First-principles data

* CaNi2Pd2In6 in Amm2: HISS calculated band gap 0.00 eV
* Hf3TaS2Te5Se in Pm, (010)-plane biaxial strain: +1.5%: HSE06+D3(BJ) calculated band gap 0.00 eV
* Y2C3N6 in C2/m, -2.4% biaxial strain in the (001) plane: DFT-PBEsol calculated band gap 2.25 eV
* L12 Fe3Ga, -0.75% [111] uniaxial strain: DFT-HSE06 calculated band gap 0.00 eV